Calculations on CdSrMgMoO$_6$ in F$\bar{4}$3m, cubic with MS0 yield a formation energy from the elements of -2.24 eV/atom.
With DFT (PBEsol), we obtain for ordered Sc$_2$As$_{0.5}$Sb$_{0.5}$Bi in P2/m, monoclinic a formation energy from the elements of -0.95 eV/atom.
With r2SCAN+D3(BJ), we obtain for Se$_2$Te in C2, monoclinic (remark: doubtful: it relaxed to a cell whose proportions differ from the given one's by over 8%) a formation energy from the elements of -0.01 eV/atom.
Calculations on ScPt2Ag in I4/mmm with DFT (PBEsol) yield a formation energy from the elements of -0.80 eV/atom.
With DFT (LDA), we obtain for YTaB4 in P6/mmm a formation energy from the elements of -0.83 eV/atom.
Calculations on NaLaGeO$_4$ in P4/nmm, tetragonal with DFT (r2SCAN) yield a formation energy from the elements of -2.53 eV/atom.
With MACE-MPA-0 (machine-learned potential), we obtain for PbGe$_9$ (lead germanide) in R3m, rhombohedral a formation energy from the elements of 0.08 eV/atom.
Calculations on InBAl2Sb4 in I-4 with DFT (r2SCAN) yield a formation energy from the elements of -0.02 eV/atom.
With hybrid DFT (HSE06), we obtain for CdZn$_5$STe$_4$Se in Cm, monoclinic a formation energy from the elements of -0.67 eV/atom.
Calculations on Hf2PtSe3STe2 in Cm with PET-OMat-S+D3(BJ) (machine-learned potential) yield a formation energy from the elements of -0.86 eV/atom.
With hybrid DFT (HSE06), we obtain for Mo3IrCuAl3 in P3m1 (remark: doubtful: it includes the strain energy of another functional's geometry) a formation energy from the elements of -0.12 eV/atom.
Calculations on Au$_2$ScBO$_4$ in I$\bar{4}$, tetragonal with optPBE-vdW yield a formation energy from the elements of -1.69 eV/atom.
With DFT (PBEsol), we obtain for Ti$_2$VC$_2$ (titanium vanadium carbide) in R$\bar{3}$m, rhombohedral a formation energy from the elements of -0.70 eV/atom.
With DFT (LDA), we obtain for CaAgSI in R-3m a formation energy from the elements of -1.39 eV/atom.
Calculations on SrHfF$_6$ (strontium hafnium fluoride) in Fm$\bar{3}$m, cubic with mBEEF yield a formation energy from the elements of -4.16 eV/atom.
Calculations on MgLaNi$_2$Bi$_2$ intermetallic in P$\bar{3}$m1, trigonal with SevenNet-0 (machine-learned potential) (remark: doubtful: it relaxed to a cell whose proportions differ from the given one's by over 8%) yield a formation energy from the elements of -0.40 eV/atom.